Calculated properties

Formula  Space group  Case  Method  Remark  Result
wurtzite gallium mononitride  #186  Ca dopant on a Ga site paired with a Cd dopant on a Ga site, spin-polarized, total moment 1 μB at charge state +1 and 0 μB at charge state 0  HISS  the spin is unsure; may be a broken-symmetry spin state; such values missed their lab check  emission width at 0 K (electron capture at charge +1) 0.42 eV
p(2×2)-reconstructed Si(100) (initially bare, buckled dimers) after an uptake of 13.5 F atoms nm⁻²  -  one impact of a neutral 15 eV Ar atom, incident along the normal, aimed at a point 0.1 Å from the highest atom, which is F, on a line that passes 0.10 Å from F 1.0 Å above the top and 1.01 Å from Si 0.2 Å below the top, slab at 0 K, depths below the host's highest atom, negative above it  r²SCAN molecular dynamics  the total energy wasn't well conserved; one trajectory, not a mean  kinetic energy of the projectile (at 1.3 fs) 15.01 eV; kinetic energy of the projectile (at 8.9 fs) 14.87 eV; kinetic energy of the projectile (at 16.7 fs) 12.99 eV; kinetic energy of the projectile (at 23.9 fs) 6.22 eV; kinetic energy of the projectile (at 27.8 fs) 2.99 eV; kinetic energy of the projectile (at 55.4 fs) 0.69 eV
the gas-phase protolysis B(CH3)(OCH3)2 + CH3OH → B(OCH3)3 + CH4  -  -  ωB97X-D3(BJ)  -  B-O distance (new bond in the first product) 1.37 Å; B-O Mayer bond order (new bond in the first product) 1.31; Hirshfeld charge on the B in the first product 0.30 e; H-C distance (new bond in the second product) 1.10 Å; H-C Mayer bond order (new bond in the second product) 1.00
reaction Ru(dmpd)2* → Ru(dmpd)* + dmpd* on Ru(0001) precovered with 7.5 O per nm²  -  1.59 nm² cell, dmpd: 2,4-dimethylpentadienyl  optB88-vdW//rev-vdW-DF2  the same calculation in rev-vdW-DF2 missed its lab check on clean surfaces' barriers; the barrier may be far too high, as the path may not begin at the reactant's lowest pose; the clean surface's value is doubtful; DFT didn't follow the whole path; the saddle is mainly another motion than the bond's breaking; it binds differently on the clean surface  energy of the transition state less that on the clean surface, both relative to the gas 0.77 eV
rutile germanium(IV) oxide  #136  N dopant on an O site paired with an O-site vacancy, charge -1, C1 symmetry, atom: the defect's N, with 3 Ge as neighbours  r²SCAN  -  on-site force constant (stiffest axis, with all other atoms held) 43.0 eV/Å²; on-site force constant (middle axis, with all other atoms held) 31.3 eV/Å²; on-site force constant (softest axis, with all other atoms held) 6.55 eV/Å²
pristine Co(0001)  -  ordered monolayer of the carboxylic acid C19H38O2 (R-COOH → RCOO* + ½ H2, R = octadecyl)  rev-vdW-DF2  not checked against measurements; a small difference, which magnifies errors  reaction energy per added molecule (on going from 3.81 to 4.76 per nm², negative if favourable) -2.5 eV; reaction energy per added molecule (on going from 4.76 to 5.44 per nm², negative if favourable) -2.4 eV
hydroxylated rutile-SnO₂(110) carrying 4.7 terminal OH nm⁻² and 4.7 bridging OH nm⁻²  -  reaction O-H* + Sn(dmamp)2 → O-Sn(dmamp)* + Hdmamp (first ligand exchange; dmamp = 1-dimethylamino-2-methyl-2-propoxo), A = 1.29 nm² per surface cell  r²SCAN+rVV10  sensitive to the slab's thickness  zero-point correction to the adsorption energy before reaction 0.02 eV; zero-point correction to the reaction energy (from the separated reactants to the separated products) 0.01 eV
the reaction CH3CH2CH2CH3* → CH3CH2CH2CH2* + H* on Si-terminated TiSi(210) (axes b < c < a)  -  -  r²SCAN+rVV10//rev-vdW-DF2  not checked against measurements  reaction energy (each species adsorbed separately) 0.42 eV
surface reaction CH₂NC(CH₃)NCH_ads → CHNC(CH₃)NCH_ads + H_ads on RuAl(110), Al/Ru termination  -  -  r²SCAN+rVV10//rev-vdW-DF2  the same calculation in rev-vdW-DF2 missed its lab check; the slab's lower magnetic state isn't used  activation barrier from the adsorbed reactant 0.19 eV
amorphous gallium-zinc oxide (1:5 Ga:Zn)  -  O atom (bonded to 1 Ga and 3 Zn; 2.78 Å from the defect) (the higher in coupling of 2 such) at an O vacancy holding one H (charge -1; as H on metal; the missing O was bonded to 2 Ga and 1 Zn; nearest metals Ga at 1.6 Å, Zn at 2.0 Å, Ga at 2.9 Å, Zn at 3.0 Å and Zn at 3.3 Å)  r²SCAN  such values missed their lab check; a learned potential made the glass; metals trap two of the electrons, and in HSE06 such forms are almost never as stable as charge +1  quadrupole coupling C_Q of ¹⁷O 2.86 MHz; field-gradient asymmetry η 0.46
Ia-3 In₂O₃ containing 1.9×10²¹ I atoms/cm³ in place of 4.17% of the O atoms  -  periodically doped with neutral impurities, r2SCAN cell parameters from before doping, excluding SOC  LAK on r²SCAN geometries  the same calculation in HSE06 missed its lab check  rise of the absorption edge (undoped host with as many electrons in rigid bands) 1.680 eV; optical effective mass (undoped host with as many electrons in rigid bands) 0.463 m_e; unscreened plasma energy (undoped host with as many electrons in rigid bands) 2.39 eV
the gas-phase protolysis Ti(OH)2I2 + H2O → Ti(OH)3I + HI  -  -  transition-state theory with Eckart tunneling on ωB97M-V//ωB97X-D3(BJ)  this method missed its lab check on rates  log10 of the reaction probability per collision (100 °C, high-pressure limit) -6.9; log10 of the reaction probability per collision (200 °C, high-pressure limit) -6.4; log10 of the reaction probability per collision (300 °C, high-pressure limit) -6.1; log10 of the reaction probability per collision (400 °C, high-pressure limit) -5.8
amorphous In-Ga oxide (In:Ga = 2:1)  -  O atom (bonded to 3 In; 3.20 Å from the defect) at interstitial H (charge -1; as H on metal; nearest metals In at 1.8 Å, In at 2.0 Å, In at 3.0 Å, In at 3.4 Å and Ga at 3.5 Å)  HSE06 on r²SCAN geometries  such values missed their lab check; a learned potential made the glass; usually not the lowest form at this charge; includes a lasting rearrangement of the glass  quadrupole coupling C_Q of ¹⁷O 5.45 MHz
gaseous IrOF  -  name: fluorooxoiridium  binary-encounter-Bethe (BEB) theory on G0W0 levels//ωB97X-D3(BJ)  not checked against measurements  electron-impact ionization rate coefficient (Maxwellian electrons, kT = 2 eV) 1.6e-16 m³/s; electron-impact ionization rate coefficient (Maxwellian electrons, kT = 3 eV) 1.4e-15 m³/s; electron-impact ionization rate coefficient (Maxwellian electrons, kT = 5 eV) 9.4e-15 m³/s; electron-impact ionization rate coefficient (Maxwellian electrons, kT = 10 eV) 5.1e-14 m³/s
copper substituted for nickel at the (111) twin boundary in MnP-structured NiSi  -  one segregated atom for every 1.14 nm² of boundary  RPBE  not checked against measurements  segregation energy from a substitutional site in bulk NiSi (negative if bound) (most stable site) -0.49 eV
zirconium disilicide (ZrSi₂)  #63  vacancy-mediated migration of Mn, Zr-site substitution with a V_Zr partner, c < a < b setting  r²SCAN  this method missed its lab check  activation energy of diffusion at a fixed vacancy concentration 3.91 eV
sapphire (aluminum(III) oxide)  -  Si dopant on an Al site paired with an Y dopant on an Al site, charge 0, spin 1/2, about C3 symmetry, nucleus: O with 2 Al at 1.77 to 1.79 Å and 1 Y at 2.17 Å, 2.35 Å from the atom with the most spin, mean of 3 alike  HSE06  this charge is never the stable one  isotropic ¹⁷O hyperfine coupling a -82.7 MHz; axial ¹⁷O hyperfine coupling b (A∥ = a + 2b) -15.6 MHz; quadrupole coupling eQVzz/h of ¹⁷O -3.15 MHz; field-gradient asymmetry η 0.78; net spin on the atom (in its Voronoi cell) 0.106 electrons; net s spin on the atom (in its PAW sphere) 0.009 electrons
reaction Rh(CH2CHCHCH2)(Cp)* → Rh(cyclo[CCHCHCHCH])(CH2CHCHCH2)* + H* on Rh(111) precovered with 12.7 H per nm²  -  in-plane cell area 1.57 nm²  optB88-vdW//rev-vdW-DF2  the same calculation in rev-vdW-DF2 missed its lab check on clean surfaces' barriers; an adsorbate's ring lies on the surface, and has nearly left its metal; an adsorbed state may be short-lived; the barrier may be too high, as the path starts above the reactants' lowest state  activation barrier from the adsorbed reactant 1.39 eV
amorphous indium-gallium oxide (3:1 In:Ga)  -  In atom (neighbours O at 2.06, 2.16, 2.23 and 2.27 Å; H at 1.87 Å; nearest metal In at 3.13 Å; 1.87 Å from the defect) at an O vacancy with one H 2.3 Å away (charge -1; as H on metal; the missing O was bonded to 3 In; the metals nearest to the vacant site are In at 1.3 Å, In at 2.0 Å, In at 2.5 Å, In at 3.7 Å and In at 3.8 Å)  LAK ΔSCF on r²SCAN geometries  not checked against measurements; a learned potential made the glass; the structure isn't a minimum in HSE06; it may ionize in a larger cell; metals trap two of the electrons, and in HSE06 such forms are almost never as stable as charge +1; without the cell's charged background, about 0.2 eV higher per unit of positive charge  core-level In 3d binding-energy shift (relative to its element's mean in the defect-free film) 0.05 eV
amorphous In-Ga-Zn-O (In:Ga:Zn = 2:1:3)  -  O atom (bonded to 1 In, 1 Ga and 1 Zn; 3.05 Å from the defect) at an O vacancy holding one H (charge +1; as H on metal; the missing O was bonded to 2 In, 1 Ga and 1 Zn; nearest metals Ga at 1.7 Å, In at 2.2 Å, In at 2.5 Å, Zn at 2.5 Å and Ga at 3.2 Å)  r²SCAN  not checked against measurements; a learned potential made the glass; without the cell's charged background, about 0.2 eV higher per unit of positive charge; with the core hole its sign may differ  initial-state O 1s binding-energy shift (relative to its element's mean in the defect-free film) -0.02 eV; initial-state O 1s binding-energy shift (relative to the same atom without the defect) 0.13 eV
2H-aluminium nitride  -  Mg dopant on an Al site paired with a Mg dopant on an Al site, charge +1, spin 3/2, about C1 symmetry, nucleus: N with 3 Al at 1.90 to 1.94 Å and 1 Mg at 2.13 Å, 3.46 Å from the atom with the most spin  DD-PBE0 on HSE06 geometries  -  isotropic ¹⁴N hyperfine coupling a 5.01 MHz; axial ¹⁴N hyperfine coupling b (A∥ = a + 2b) 10.3 MHz; quadrupole coupling eQVzz/h of ¹⁴N 5.19 MHz; net spin on the atom (in its Voronoi cell) 0.649 electrons
(0001) face of 4H-SiC fully covered with OH, one on each surface Si atom  -  ordered monolayer of the silanetriol C11H26O3Si (O-H* + R-Si(OH)3 → O-Si(OH)2R* + H2O, R = undecyl), coverage 4.07 molecules nm⁻², 1 per surface cell  optB88-vdW on rev-vdW-DF2 geometries  not checked against measurements; on the hexagonally stacked one of this polytype's two terraces; the silanes aren't cross-linked  reaction energy per molecule (from the uncoated surface and the gas, negative if favourable) -1.74 eV
europium-doped HfO₂ in the polar Pca2_1 phase, Eu on 12.5% of cation sites with compensating V_O on 3.12% of O sites  -  0 GPa, Hf₂₈Eu₄O₆₂ quasirandom supercell, single configuration  HSE06 on r²SCAN+rVV10 geometries  not checked against measurements; 4f levels left out  computed band gap (counting any defect levels) 5.37 eV
O_i near the o-Hf₀.₅Zr₀.₅O₂(100)/a-SiO₂ interface  -  1.6 Å into the orthorhombic Hf0.5Zr0.5O2 from interface 2, bonded to 2 Hf + 1 O + 1 Zr at charge +2, bonded to 1 Hf + 2 Zr at charge -2  TASK  one site in one model; the same calculation in HSE06 missed its lab check  transition level above valence band of orthorhombic Hf0.5Zr0.5O2 (+1/0) 0.46 eV